We ran DFT (r2SCAN) on an O atom (bonded to 2 In and 1 Zn; 3.52 Å from the defect) at an O vacancy holding one H (charge -1; as H on metal; the missing O was bonded to 1 In, 1 Ga and 1 Zn; nearest metals In at 1.7 Å, Zn at 1.8 Å, Ga at 2.3 Å, In at 3.7 Å and In at 4.2 Å) in amorphous InGaZnO4 of low density (4.75 g/cm³) (remark: such values missed their lab check; a learned potential made the glass; metals trap two of the electrons, and in HSE06 such forms are almost never as stable as charge +1) and found that its quadrupole coupling C_Q of ¹⁷O is 5.09 MHz and its field-gradient asymmetry η is 0.49.